We ran r²SCAN on the recoil ejection of Si from the surface of amorphous SiO2 with 4.1 nm⁻² Si-CH3 (primary knock-on atom Si, 5.60 Å deeper than the outermost atom, 4 Si–O bonds to the slab, directed along the normal toward vacuum, 1.45 nm² cell, 0 K) (remark: a learned potential made the glass; on a coarse k-mesh that may miss the band edges) and found that its calculated energy gap of the slab prior to the recoil event is 6.20 eV.

When the (101) surface of ZrO2 (P42/nmc) (tetragonal structure, 17.8 Å slab, relaxed in the 1×1 cell, cut between atomic planes 1.17 Å apart, with O outermost on both sides) is calculated with r²SCAN (remark: on a k-mesh that may miss the band edges), the calculated slab bandgap with surface states is 4.17 eV.

When the (111) surface of lead telluride PbTe (Fm-3m) (asymmetric Te/Pb-terminated (1×1) slab, 18.9 Å thick, cut across a 1.89 Å interlayer gap and relaxed) is calculated with r²SCAN (remark: may depend on the slab's thickness; on a k-mesh that may miss the band edges), the calculated slab bandgap with surface states is 0.00 eV.